Calculated properties

| Formula | Symmetry | Case | observed | Functional | Work function Φ [eV] |
|---|---|---|---|---|---|
| (11-20)-oriented WC-type niobium(III) nitride surface | P-6m2, #187 | 4.4 Å thin film | NbN (phase not stated): work function 3.92 eV | PBE | 3.77 |